Crystal & Symmetry & System & Method & Remark & Result \\
\hline
CsCuSe$_{2}$ & Cmcm & - & DFT-LDA & - & harmonic average of the effective mass of holes over crystal directions 1.770 m_0 \\
MgSiN$_{2}$ & R3m & - & rSCAN & doubtful & harmonic average of the effective mass of holes over crystal directions 0.959 m_0 \\
PtPdS$_{4}$ & - & two-dimensional structure & DFT (PBE) & doubtful & harmonic average of the effective mass of holes over crystal directions 0.900 m_0 \\
Na2PdC2 & P-3m1 & at 10 GPa & DFT (PBEsol) & - & harmonic average of the effective mass of holes over crystal directions 1.557 m_0 \\
Sr2SnS4 & Ama2 & +2% uniaxial strain along [100] & DFT (PBEsol) & - & harmonic average of the effective mass of holes over crystal directions 0.979 m_0; E(ε) − E(0) 1.170 meV atom⁻¹; longitudinal stress in uniaxial tension (+) or compression (−) 0.742 GPa \\
Cu2GaAlO4 & P2/m & at 5 GPa & DFT (PBE) & doubtful & harmonic average of the effective mass of holes over crystal directions 1.067 m_0 \\
ordered In$_{0.5}$Ga$_{1.5}$O$_{3}$ & R3 & (0001) in-plane biaxial strain of -2% & DFT (PBEsol) & doubtful & harmonic average of the effective mass of holes over crystal directions 1.377 m_0 \\
ordered Cd$_{0.5}$Zn$_{0.5}$S$_{0.5}$Se$_{0.5}$ & Cm & (010) in-plane biaxial strain of +1.5% & DFT (PBE) & - & harmonic average of the effective mass of holes over crystal directions 0.286 m_0; E(ε) − E(0) 2.926 meV atom⁻¹; mean in-plane stress (negative in compression) 1.396 GPa \\
Li3PS4 & I-42m & - & DFT (PBE) & - & harmonic average of the effective mass of holes over crystal directions 1.451 m_0 \\
Ba$_{2}$BiTaO$_{6}$ & R$\bar{3}$ & (0001) in-plane biaxial strain of -1% & DFT (PBEsol) & - & harmonic average of the effective mass of holes over crystal directions 0.395 m_0; E(ε) − E(0) 2.416 meV atom⁻¹; mean in-plane stress (negative in compression) -2.305 GPa \\
HfGeO$_{4}$ & P$\bar{4}$2$_{1}$m & - & DFT (PBEsol) & - & harmonic average of the effective mass of holes over crystal directions 1.921 m_0; polycrystalline shear modulus in the Voigt-Reuss-Hill approximation 114.6 GPa; aggregate Young's modulus Y (VRH) 294.2 GPa; second-order elastic constant C$_{11}$ 289.7 GPa; second-order elastic constant C$_{12}$ 187.1 GPa \\
Ca$_{2}$WTeO$_{8}$ & I$\bar{4}$ & - & DFT (PBEsol) & doubtful & harmonic average of the effective mass of holes over crystal directions 2.881 m_0 \\
AlGaO$_{3}$ & R$\bar{3}$ & - & DFT-LDA & - & harmonic average of the effective mass of holes over crystal directions 1.587 m_0 \\
SnWO$_{5}$ & I4mm & at 12 GPa & r2SCAN meta-GGA & doubtful & harmonic average of the effective mass of holes over crystal directions 1.470 m_0 \\
CrMo$_{3}$O$_{12}$ & Pm & - & rev-vdW-DF2 & - & harmonic average of the effective mass of holes over crystal directions 1.798 m_0 \\
TiWO$_{5}$ & Pmn2$_{1}$ & (100) in-plane biaxial strain of +0.75% & DFT (PBE) & - & harmonic average of the effective mass of holes over crystal directions 2.462 m_0; E(ε) − E(0) 0.843 meV atom⁻¹; mean in-plane stress (negative in compression) 1.578 GPa \\
Na2GeO3 & Cmc21 & at 20 GPa & r2SCAN meta-GGA & - & harmonic average of the effective mass of holes over crystal directions 1.173 m_0 \\
Sr$_{2}$HfSnO$_{6}$ & I4/m & - & DFT (PBEsol) & doubtful & harmonic average of the effective mass of holes over crystal directions 1.971 m_0 \\
ZrSi$_{4}$C$_{5}$ & R3m & - & GFN1-xTB (tight binding) & doubtful & harmonic average of the effective mass of holes over crystal directions 1.260 m_0 \\
beta-BiI & C2/m & +0.5% uniaxial strain along [100] & PBE+D3(BJ) & - & harmonic average of the effective mass of holes over crystal directions 0.644 m_0; E(ε) − E(0) 0.041 meV atom⁻¹; longitudinal stress in uniaxial tension (+) or compression (−) 0.070 GPa \\
Pb₂CuTeO₆ & I4/m, No. 87 & +1% biaxial strain in the (001) plane & r2SCAN+rVV10 & - & harmonic average of the effective mass of holes over crystal directions 1.342 m_0; largest local magnetic moment (spin contribution) 0.693 μB; E(ε) − E(0) 1.546 meV atom⁻¹; mean in-plane stress (negative in compression) 1.939 GPa \\
ordered Ge$_{0.5}$Si$_{0.5}$O$_{2}$ & P2 & -1.5% [001] uniaxial strain & r2SCAN meta-GGA & doubtful & harmonic average of the effective mass of holes over crystal directions 4.520 m_0 \\
ordered Hf$_{0.75}$Ti$_{0.25}$O$_{2}$ & Immm & (001) in-plane biaxial strain of +2.25% & DFT (PBE) & - & harmonic average of the effective mass of holes over crystal directions 1.980 m_0 \\
ordered W$_{0.25}$Mo$_{0.75}$S$_{2}$ & - & two-dimensional structure, ε$_{xx}$ = +4.5%, other strain components zero, x ∥ shortest lattice vector & GFN1-xTB (tight binding) & - & harmonic average of the effective mass of holes over crystal directions 1.010 m_0; E(ε) − E(0) 16.19 meV atom⁻¹; uniaxial stress (tension positive) 3.561 N/m \\